At the DFT (r2SCAN) level, the (-111) surface of Co<sub>9</sub>Ga<sub>8</sub>Sb<sub>2</sub> in #2 shows a work function of 4.61 eV.